{"formula": "stepped Mo(110) surface with a single Rh adatom at a close-packed step", "xc": "RPBE", "remark": "the same calculation in r2SCAN+rVV10 missed its lab check on barriers", "Ea for hopping on the upper terrace [eV]": 0.662, "activation energy for adatom hopping along the foot of the step [eV]": 0.444, "activation energy for hopping down over the step edge, starting at the upper edge [eV]": 0.988, "Schwoebel barrier for hopping over the step edge (descent saddle less terrace saddle) [eV]": 0.566, "exchange barrier for interlayer transport down the step, measured from the upper-edge site [eV]": 0.989, "ESB for descent by exchange (descent transition state relative to terrace transition state) [eV]": 0.566}
{"formula": "β-Si3N4", "sg": "P63/m", "case": "Mg on Si's site next to O on N's site, in its lowest form at each charge", "xc": "HSE06", "remark": "not checked against measurements", "minimum eigenvalue of the elastic dipole tensor P(q = -1), electron chemical potential at the VBM (positive for a defect that expands the host) [eV]": 6.6, "middle principal elastic dipole moment at charge -1, Fermi level at VBM (sign convention: positive expands the crystal) [eV]": 13.4, "P_max(q = -1, EF = E_VBM), largest eigenvalue of the elastic dipole tensor (positive = expansion) [eV]": 16.3}
{"formula": "polar orthorhombic (Pca21) ZrO2 with Sr on 3.12% of the cation sites and compensating vacancies on 1.56% of the O sites", "case": "clamped to the polar phase's (001) plane at -1% biaxial strain, in its own lowest orientation, one quasi-random Zr31SrO63 cell", "xc": "r2SCAN+rVV10", "remark": "not checked against measurements", "calculated VBM–CBM gap (counting any defect levels) [eV]": 4.01}
{"formula": "amorphous Si44N62H26 (a model of SiN:H at 20 at.% H concentration)", "case": "one H2O molecule, at one cell's bottleneck, centred 0.62 Å from the nearest atom of the undisturbed glass, closest contact H to H 1.40 Å", "xc": "r2SCAN on r2SCAN+rVV10 geometries", "remark": "not checked against measurements; the glass is a bond-switching model; for the intact gas, which may also react with the glass", "permeation activation energy EP (maximum along the most favorable pathway through the glass, measured from the free gas) [eV]": 1.86, "percolation barrier for diffusion through the glass, measured from the deepest site [eV]": 2.33}
{"formula": "bare ruthenium(0001)", "case": "(cyclopentadienyl)tris(dimethylamido)hafnium adsorbed on a full inhibitor layer of isopropanol (bound by iPrOH → C3H7O* + ½ H2; 3.8 per nm²), less one molecule per cell,, 1.57 nm² cell", "xc": "r2SCAN+rVV10", "d_min(C_molecule–Ru_surface) [Å]": 2.17, "Hf height of the precursor above the pristine layer's top heavy atom [Å]": 0.7, "Bader net charge of the adsorbate [e]": -0.35}
{"formula": "scandium-doped Hf0.5Zr0.5O2 in the polar Pca2_1 phase, Sc on 6.25% of cation sites with compensating V_O on 1.56% of O sites", "case": "(111) film at 0% biaxial strain, one quasi-random Hf15Zr15Sc2O63 cell, uniform polarization reversal through the tetragonal structure", "xc": "r2SCAN+rVV10", "volume per cation site at the transition state [Å^3]": 33.42, "calculated VBM–CBM gap (at the transition state) [eV]": 4.33}
{"formula": "Si(100)-(2×1), with one F on each dimer atom", "case": "etch step (*Si)2GeF2 + F2(g) → (*Si)GeF3 + *SiF (F2 breaking the Ge-Si back bond; once the site has reacted with 1 F2; Ge in place of the reacting Si atom), 1.18 nm² cell", "xc": "rev-vdW-DF2//r2SCAN+rVV10", "remark": "not checked against measurements; a ligand bridges two atoms, which the equation doesn't show; other bonds change too", "reaction energy referenced to the separated reactants [eV]": -5.60}
{"formula": "scission of CH2CHCH2* into CH2CHCH* and H* on the (100) face of the δ phase of Ni2Si terminated by Ni (axes b < a < c)", "xc": "r2SCAN+rVV10//rev-vdW-DF2", "remark": "the same calculation in rev-vdW-DF2 missed its lab check", "activation energy from the adsorbed reactant [eV]": 0.92}
{"formula": "RhSi", "sg": "#62", "case": "interstitial silicon", "xc": "RPBE + defect scattering theory", "remark": "not checked against measurements; only the initial slope, as a whole at.% may add far less; may not be converged with the cell's size; may depend on the cell's size", "direction-averaged residual resistivity per atomic percent in the dilute limit [μΩ cm per at.%]": 205}
{"formula": "InGaZnO4 in the amorphous state", "case": "O atom (bonded to 2 In, 1 Ga and 1 Zn; 3.67 Å from the defect) at an O vacancy (charge 0; the missing O was bonded to 1 In, 1 Ga and 1 Zn; nearest metals In at 1.8 Å, Zn at 1.9 Å, Ga at 2.3 Å, In at 2.9 Å and In at 3.5 Å)", "xc": "LAK on r2SCAN geometries", "remark": "such values missed their lab check; a learned potential made the glass", "¹⁷O C_Q [MHz]": 1.96}
{"formula": "Hf(NMe2)4 adsorbed on bare β-Ga2O3(010)", "case": "coverage 0.73 per nm², intact", "xc": "HSE06-D3//r2SCAN+rVV10", "remark": "not checked against measurements; partly dissociated, with a bond stretched by over 18%; the surface is metastable, as it has a lower form; a bond of the surface opens", "E_ads (negative for stable adsorption) [eV]": -5.57}
{"formula": "bare Cu(100)", "case": "ordered monolayer of the carboxylic acid C5H10O2 (R-COOH → RCOO* + ½ H2, R = butyl), 5.26 molecules per nm², 2 per cell", "xc": "rev-vdW-DF2", "remark": "this kind of calculation missed its lab check; such tilts were far too large", "average cant angle of the tails, measured from the surface normal [°]": 40}
{"formula": "AlTi", "sg": "#123", "case": "phosphorus at an interstitial site, most stable site, P next to 4 Ti and 2 Al, P taken from P2 gas", "xc": "PBEsol on rescaled r2SCAN geometries", "remark": "not checked against measurements; run without spin, though r2SCAN would give the crystal moments", "energy of solution ΔE_sol (ZPE not included) [eV]": -0.45, "zero-point-corrected dissolution energy (zero-point term from r²SCAN) [eV]": -0.39}
{"formula": "clean C54-TiSi2(001)", "case": "surface Ti atom (bonded to 8 Si; 0.1 Å below the surface's top heavy atom; one of 8 alike)", "xc": "RPBE ΔSCF on r2SCAN+rVV10 geometries", "remark": "its lab check passed, but had no case like this; the thin slab distorts; the surface is metastable, as it has a lower form; its calibration, in a metal, may not carry over", "Ti 2p3/2 core-level binding energy (CLBE, Fermi-level reference, aligned to one measured peak) [eV]": 453.75}
{"formula": "Lu3Ir3Ga8", "sg": "Immm", "case": "r2SCAN structure, axes a < b < c", "xc": "PBEsol", "average Fermi velocity [×10⁵ m/s]": 4.08}
{"formula": "gaseous AlH(iPr)", "case": "name: hydrido(isopropyl)aluminium", "xc": "B2GP-PLYP-D3(BJ)//ωB97X-D3(BJ)", "adiabatic IE [eV]": 6.39}
{"formula": "short-circuited Al(111)/wurtzite Al0.67Sc0.33N(0001)/Al(111) capacitor", "case": "8 cation planes thick, ordered alloy with zigzag chains of the rarer cation, fcc Al strained to fit the film, abrupt single-domain model, with 1/3 N removed and 1/3 O added for each outermost cation at its top interface, at the top electrode", "xc": "PBEsol on r2SCAN+rVV10 geometries", "remark": "the same calculation in r2SCAN+rVV10 missed its lab check; an electrode reconstructed; a band edge may be pinned at the Fermi level; includes any change in the interface's bonding", "change in electron Schottky barrier height on polarization reversal (P away from minus toward the electrode) [eV]": 0.38}
{"formula": "hydroxylated alpha-phase Al2O3 (0001) with 15.3 × 10¹⁴ bridging OH groups per cm²", "case": "O atom (bonded to C and Hf; one of 4 alike) of intact adsorbed Hf(OiPr)4, coverage 0.73 per nm²", "xc": "r2SCAN ΔSCF on r2SCAN+rVV10 geometries", "remark": "not checked against measurements", "core-level O 1s binding-energy shift (relative to O bonded to C and Hf in gaseous Hf(OiPr)4) [eV]": -0.76, "initial-state part of the O 1s shift (relative to O bonded to C and Hf in gaseous Hf(OiPr)4) [eV]": 0.02, "final-state (screening) part of the O 1s shift (relative to O bonded to C and Hf in gaseous Hf(OiPr)4) [eV]": -0.78}
{"formula": "monoclinic (P21/c) Hf0.5Zr0.5O2 with Al on 12.5% of the cation sites and Ta on 12.5% of the cation sites", "case": "stress-free, one quasi-random Hf12Zr12Al4Ta4O64 cell", "xc": "PBEsol", "remark": "not checked against measurements", "direction-averaged optical permittivity": 5.10}
{"formula": "vapor-phase conversion of TaI5 and CH3 into TaI4 and CH3I by an abstraction mechanism", "xc": "ωB97X-D3(BJ)", "entropy of the doublet transition state relative to the separated reactants at 298 K and 1 bar [J/(mol K)]": -121.5, "ZPVE term in the enthalpy barrier for the doublet channel with respect to infinitely separated reactants [kJ mol⁻¹]": 8.0}
{"formula": "gaseous As(NH2)", "case": "name: amidoarsenic", "xc": "binary-encounter-Bethe (BEB) theory on Hartree-Fock orbitals with an ωB97M-V threshold", "remark": "not checked against measurements; a ground state's spin is unsure", "total electron impact ionisation cross-section at 8 eV [Å²]": 0.0334, "total electron impact ionisation cross-section at 10 eV [Å²]": 0.412, "total electron impact ionisation cross-section at 12 eV [Å²]": 0.969, "total electron impact ionisation cross-section at 15 eV [Å²]": 1.96, "total electron impact ionisation cross-section at 20 eV [Å²]": 3.40, "total electron impact ionisation cross-section at 30 eV [Å²]": 5.29}
{"formula": "layer of (001)-oriented m-HfO2 with an amorphous SiO2 underlayer", "case": "O atom (bonded to 1 Si at 1.65 Å and 2 Hf at 2.09 to 2.12 Å; 2.4 Å from the defect's centre; 0.2 Å into the monoclinic HfO2 from the interface) at an O vacancy (charge 0; 2.6 Å into the monoclinic HfO2 from the interface) in a stack", "xc": "r2SCAN ΔSCF on HSE06 geometries", "remark": "atoms' shifts narrowly missed their lab check; one small model of the interface", "O 1s core-level shift (CLS) referenced to the same atom in the defect-free cell [eV]": 0.08}
{"formula": "clean (2×1)-reconstructed Si0.5Ge0.5(001) under −2.0% epitaxial strain, matched to Si", "case": "reaction AsH3(g) → AsH2* + H* (dissociative adsorption; AsH2 goes to the Ge atom and H to the Si atom) at the two atoms of one dimer (bare Si and bare Ge), 2.36 nm² cell", "xc": "r2SCAN+rVV10", "remark": "one random arrangement of the alloy", "d(As–Ge) at the TS (bond formed) [Å]": 2.65, "d(H–Si) at the TS (bond formed) [Å]": 2.11, "transition-state interatomic distance of the As–H bond broken in the reaction [Å]": 1.87, "νi(TS), lower bound [cm⁻¹]": 728}
{"formula": "amorphous In-Ga-Zn oxide (In:Ga:Zn = 2:2:1)", "case": "O atom (bonded to 3 In and 1 Ga; 3.09 Å from the defect) at interstitial H (charge -1; as a hydroxyl; nearest metals Ga at 2.6 Å, In at 2.6 Å, Ga at 2.6 Å, In at 2.7 Å and Ga at 3.1 Å)", "xc": "LAK on r2SCAN geometries", "remark": "such values missed their lab check; a learned potential made the glass; it may ionize in a larger cell; metals trap two of the electrons, and in HSE06 such forms are almost never as stable as charge +1", "¹⁷O C_Q [MHz]": 2.28}
{"formula": "NiSi", "sg": "#62", "case": "freestanding 1.84 nm (010) film, 11 atomic layers, with 3.5 H atoms/nm² adsorbed in an ordered layer on the top face", "xc": "r²SCAN", "Fermi-level DOS normalized per conductor atom [states/(eV atom)]": 0.315}
{"formula": "yttrium-doped wurtzite Al0.83Sc0.17N (12.5% of cation sites)", "case": "stress-free, one quasi-random Al34Sc8Y6N48 cell", "xc": "r2SCAN+rVV10", "effective number of nearest neighbors of N": 3.7, "mean bond length around N [Å]": 1.946}
{"formula": "SiC", "sg": "#216", "case": "primary C recoil, bonded to 4 Si, 184-atom cell at 0 K, kicked about 3° off [110], 33° from pointing at a bonded neighbour, on a line that passes 0.2 Å from the C atom 3.1 Å ahead, one trajectory after a recoil of 24.8 eV", "xc": "r2SCAN molecular dynamics", "PKA displacement at t = 269.81 fs [Å]": 1.91}
{"formula": "amorphous In-Ga-Zn-O (In:Ga:Zn = 2:1:3)", "case": "O atom (neighbours In at 2.05 Å (which has 5 O), In at 2.07 Å (5 O), In at 2.23 Å (6 O); 2.62 Å from the defect) at an O vacancy (charge +1; the missing O was bonded to 3 In and 1 Zn; nearest metals Zn at 1.9 Å, In at 2.1 Å, In at 2.6 Å, In at 2.6 Å and In at 3.2 Å)", "xc": "LAK on r2SCAN geometries", "remark": "a learned potential made the glass; it may ionize in a larger cell; this form is never the stable one in HSE06", "integrated s spin density within the atom's PAW sphere [electrons]": 0.003, "atomic p spin population (PAW sphere) [electrons]": 0.069}
{"formula": "gaseous CH3CH(CH3)OH", "case": "10 Pa in 100 Pa of N2", "xc": "unimolecular rate theory on ωB97M-V//PBE0-D3(BJ)", "remark": "this method missed its lab check on main-group rates", "common logarithm of the total one-step unimolecular decomposition rate constant, in s⁻¹, at 100 °C": -24.1, "common logarithm of the total one-step unimolecular decomposition rate constant, in s⁻¹, at 200 °C": -16.1, "common logarithm of the total one-step unimolecular decomposition rate constant, in s⁻¹, at 300 °C": -10.9, "common logarithm of the total one-step unimolecular decomposition rate constant, in s⁻¹, at 400 °C": -7.3, "decomposition temperature at a total one-step unimolecular rate of 0.01 s⁻¹ [°C]": 610}
{"formula": "self-trapped holes (a peroxide at charge +2) in amorphous In-Ga-Zn oxide (In:Ga:Zn = 2:3:1)", "case": "on atoms within a few Å of an O site at the top of the valence band, originally bonded to Ga at 1.80 Å, Ga at 1.90 Å, Ga at 2.01 Å, Fermi level at the conduction band minimum, against the perfect film", "xc": "HSE06", "remark": "a learned potential made the glass; not checked against measurements, and a related check on crystals missed; one site in one model", "energy required to form the defect in charge state +2 [eV]": 4.01}
{"formula": "the sublimation 1/2 Ga2Br6(s) → GaBr3(g)", "case": "molecular crystal, space group P21/c, 2 formula units per primitive cell", "xc": "rev-vdW-DF2", "remark": "this method missed its lab check on differences between like compounds", "ΔZPE of sublimation [kJ mol⁻¹]": -1.7}
{"formula": "Co", "sg": "#225", "case": "freestanding 1.73 nm (100) film, 10 atomic layers", "xc": "r2SCAN on rescaled PBEsol geometries", "maximum atomic magnetic moment [μB]": 1.98, "lowest signed atom-resolved magnetic moment (positive along the largest moment) [μB]": 1.84, "signed sum of atomic magnetic moments in the 10-atom cell [μB]": 18.94}